First-principles data

Within r2SCAN+rVV10, a neutral Mo-on-Se antisite (next to 2 Mo and 1 Ti) in orthorhombic TiMo$_{3}$S$_{4}$Se$_{4}$ (space group No. 25) (24-atom cell, from the pure elements) is found to have a formation energy of 3.32 eV.
trigonal In$_{4}$Al$_{3}$GaP$_{8}$ (space group No. 156) was studied in MACE-MPA-0 (machine-learned potential), where its volume equals 23.6 Å³/atom.
An As-on-O substitution (4-fold site) in hexagonal lanthanum(III) oxide (space group No. 164) (1 in 18) was studied in r2SCAN+D3(BJ) (remark: doubtful: it includes the strain energy of another functional's geometry), where its substitution energy equals 8.15 eV.
Within DFT-PBEsol, a neutral Si vacancy in TiSi2O6 (space group C222) (36-atom cell, from the pure elements) is found to have a formation energy of 13.23 eV.